DFT results

r²SCAN gives an O atom (bonded to 3 Ga; 3.78 Å from the defect) at interstitial H (charge +1; as a hydroxyl; nearest metals Ga at 2.3 Å, Zn at 2.4 Å, Zn at 2.4 Å, Ga at 2.7 Å and Ga at 3.0 Å) in amorphous mixed oxide of indium, gallium and zinc in the atomic proportions 1:4:1 (remark: such values missed their lab check; a learned potential made the glass) a ¹⁷O quadrupolar coupling constant C_Q of 6.15 MHz and a quadrupolar asymmetry parameter ηQ of 0.44.